Simulation summary

PBEsol gives the band of the Si-O stretch of OH bonded to Hf and Si (mixed with the torsion of OH bonded to Si; 2 modes per cell) at the reacting site before the step Hf-O-H* + Ti(OMe)4 → Hf-O-Ti(OMe)3* + MeOH (earlier: HfCl4 binds at O-H and loses Cl as HCl, then H2O replaces the grafted group's Cl with OH, releasing HCl (three times)) on hydroxylated (101) face of α-cristobalite SiO2 with 4.9 OH nm⁻² present as single silanols (1.6 nm² surface cell) (remark: not checked against measurements; rough, from few k-points) an IIR per cell (in-plane, x + y) of 270 km/mol.

rev-vdW-DF2 gives the band of the bend of OH bonded to two Zn (mixed with the bend of OH bonded to Ga; bend of OH bonded to Al and Zn; the higher in wavenumber of 2 such; one mode per cell) at the reacting site after the step O-AlCl2* + H2O → O-AlCl(OH)* + HCl (earlier: AlCl3 monomer binds at O-H and loses Cl as HCl) on amorphous InGaZnO4 with 6.9 OH per nm² (1.2 nm² cell) (remark: not checked against measurements; one small patch, and a learned potential made the glass; the product may have lower forms) an IIR per cell (E ⊥ surface) of 7.5 km/mol.

PBEsol predicts that the band of the Si-N stretch of NH2 bonded to Si (4 modes per cell) at the reacting site before the step N-H* + MoO2Cl2 → N-MoO2Cl* + HCl on Si(100)-(2×1) surface made up of H–Si–Si–NH2 dimers with all NH2 groups on one side of the row (1.2 nm² surface cell) (remark: not checked against measurements) has an IIR per cell (E ⊥ surface) of 41 km/mol.

PBEsol gives the band of the wag of NH2 bonded to Hf and Si (one mode per cell) at the reacting site after the step N-H* + Hf(NMe2)4 → N-Hf(NMe2)3* + HNMe2 on β-Si3N4(0001) (NH2: 6.0 nm⁻², NH: 6.0 nm⁻²) (1.5 nm² surface cell) (remark: not checked against measurements; the product may have lower forms) an IIR per cell (E ⊥ surface) of 23 km/mol.

r2SCAN+rVV10 gives the band of the wag of CH2 bonded to C and Ru (mixed with the bend of OH bonded to two Al; 2 modes per cell) at the reacting site after the step Ru(dmbd)(CO)3 → Ru(dmbd)(CO)2* + CO (dmbd = 2,3-dimethylbutadiene) on hydroxylated (0001) surface of α-Al2O3 at a bridging OH coverage of 15.3 nm⁻² (1.4 nm² surface cell) (remark: not checked against measurements; the product may have lower forms) an IIR per cell (E ⊥ surface) of 12 km/mol.

PBEsol predicts that the band of the rock of CH3 bonded to Pt (6 modes per cell) at the reacting site after the step Pt(MeCp)Me3 → C9H15Pt* + H* (Pt(MeCp)Me3 dissociates at a C-H bond of the ring's methyl) on Ru(0001) with 0.25 ML of O in hcp hollows, (2×2) (1.0 nm² surface cell) (remark: not checked against measurements; the product may have lower forms) has an IIR per cell (E ⊥ surface) of 11 km/mol.

rev-vdW-DF2 predicts that the band of the Zr-O stretch of O bonded to Mo and Zr (mixed with the Mo-O stretch of O bonded to Mo and three Zr; Mo-Cl stretch of Cl bonded to Mo; one mode per cell) at the reacting site after the step MoO2Cl2 → MoO2Cl* + Cl* on adsorbate-free (-111) face of monoclinic-phase ZrO2 (1.3 nm² surface cell) (remark: not checked against measurements; the product may have lower forms) has an IIR per cell (E ⊥ surface) of 29 km/mol.

PBEsol predicts that the band of the symmetric Si-C stretch of CH3 bonded to Si (one mode per cell) at the reacting site after the step SiMe3* → SiMe2* + Me* (earlier: SiMe3(NMe2) dissociates at its bond to NMe2) on bare (111)-oriented Ir (1.0 nm² surface cell) (remark: not checked against measurements; the product may have lower forms) has an IIR per cell (E ⊥ surface) of 11 km/mol.